Calculated properties

According to RPBE against the same mixture relaxed again, Ca1 N2 Nb1 (R-3m) (compare: mixture) has an energy in RPBE above the mixture of its competing phases of 73 meV per atom.